Calculated properties

We ran r²SCAN on Y₃FrF₁₀ (Fm-3m) and found that its electrons per atom (filled shells, Y 4d) is 0.9, its band centre from the valence band top (filled shells, Y 4d) is -2.33 eV, its electrons per atom (filled shells, F 2p) is 5.6 and its band centre from the valence band top (filled shells, F 2p) is -1.49 eV.